[DFT-r2SCAN] Ca2BN2H (Pnma): ω_max = 1818 cm-1, average phonon frequency = 512 cm-1, ΘD from the first moment of the phonon DOS = 982 K, largest phonon DOS gap = 644 cm-1, E_ZPE = 95.2 meV per atom, cv at 298 K = 0.820 J/g·K
[r2SCAN+rVV10 and r2SCAN] Bi2GeSe4 (R-3m): average LO phonon energy = 16 meV
[HSE06 with spin–orbit coupling] YPtGe2 (Immm), holes: S at carrier concentration 1e+18 cm⁻³ and T = 600 K = 8 μV K⁻¹, S at carrier concentration 1e+19 cm⁻³ and T = 600 K = 8 μV K⁻¹, S at carrier concentration 1e+20 cm⁻³ and T = 600 K = 8 μV K⁻¹, S at carrier concentration 1e+21 cm⁻³ and T = 600 K = 10 μV K⁻¹
[DFT-r2SCAN] gamma-Y2Si2O7 (P21/c): orientation-averaged linear CTE (100 K) = -0.6 10⁻⁶/K, orientation-averaged linear CTE (200 K) = 0.7 10⁻⁶/K, orientation-averaged linear CTE (300 K) = 1.6 10⁻⁶/K, orientation-averaged linear CTE (400 K) = 2.2 10⁻⁶/K, orientation-averaged linear CTE (500 K) = 2.6 10⁻⁶/K, orientation-averaged linear CTE (700 K) = 3.0 10⁻⁶/K [observed: linear thermal expansion coefficient 4 10⁻⁶/K (γ, approximate)]
[r2SCAN with spin–orbit coupling] Na2PdF4 (P2_1/c): intrinsic thermopower at 900 K with a scattering rate proportional to the density of states = 1021 μV K⁻¹
[DFT-r2SCAN] ZnMnCrS4 (Imma), temp. 600 K (remark: metallic, and in good metals electrons carry most of the heat; the lattice part leaves out scattering by electrons, so may be too high): lattice component of thermal conductivity (κl) = 4.6 W/m-K, isotope-pure lattice thermal conductivity (LTC) = 4.7 W/m-K, κL at 100 nm grain size = 3.0 W/m-K, thermal diffusivity α (lattice only) = 2.1 mm²/s, isochoric heat capacity Cv = 2.22 MJ/(m³ K), Cv-weighted anharmonic phonon linewidth as % of frequency = 3.3
[DFT-r2SCAN] monoclinic rubidium tantalate: αe = 7.35, average LO phonon energy = 63 meV
[DFT-r2SCAN] CdZnSeS (P3m1): volume = 24 Å³ per atom
[r2SCAN+rVV10] SrCa3Se4 (Cmmm): strontium phonon band centre = 128 cm-1, calcium phonon band centre = 173 cm-1, selenium phonon band centre = 128 cm-1
[r2SCAN+rVV10] NbF4 (I4/mmm), at 300 K: median heat-carrier speed in the most thermally conductive direction = 3.6 km/s, median lifetime of phonons carrying heat along the best-conducting direction = 1.1 ps
[DFT-r2SCAN] TaRhGe (Pnma): vibrational contribution to the free energy at 50 K = 32 meV per atom, vibrational contribution to the free energy at 100 K = 29 meV per atom, vibrational contribution to the free energy at 200 K = 11 meV per atom, vibrational contribution to the free energy at 298 K = -18 meV per atom, vibrational contribution to the free energy at 600 K = -149 meV per atom, vibrational contribution to the free energy at 1000 K = -382 meV per atom
[r2SCAN+rVV10] V3WSe8 (Cm): computed min. direct gap = 0.39 eV, computed SOC-corrected band gap = 0.09 eV
[r2SCAN+U] Mn5CrO8 (C2/m) (remark: without LO-TO splitting): highest-frequency Γ mode without LO–TO splitting = 642 cm-1
[DFT-r2SCAN] Ca2YSbO6 (R-3): 298 K rms displacement ⟨u_c²⟩^(1/2) of calcium atoms = 0.112 angstrom, root-mean-square displacement of calcium perpendicular to the c axis at 298 K = 0.081 angstrom, 298 K rms displacement ⟨u_c²⟩^(1/2) of yttrium atoms = 0.066 angstrom, root-mean-square displacement of yttrium perpendicular to the c axis at 298 K = 0.062 angstrom, 298 K rms displacement ⟨u_c²⟩^(1/2) of antimony atoms = 0.056 angstrom, root-mean-square displacement of antimony perpendicular to the c axis at 298 K = 0.053 angstrom
[r2SCAN+rVV10] SiTe (silicon monotelluride) (Cmc2_1): silicon phonon band centre = 318 cm-1, tellurium phonon band centre = 98 cm-1
[DFT-r2SCAN] MgZn3(CO3)4 (R-3): ω_max = 1584 cm-1, highest zone-center longitudinal optical phonon frequency = 1584 cm-1, average phonon frequency = 571 cm-1, ΘD from the first moment of the phonon DOS = 1095 K, largest phonon DOS gap = 306 cm-1, E_ZPE = 106.2 meV per atom